{"formula": "TaNbCN", "sg": "Pmm2, #25", "xc": "LDA", "remark": "doubtful: it includes the strain energy of another functional's geometry", "E_form [eV/atom]": -1.03}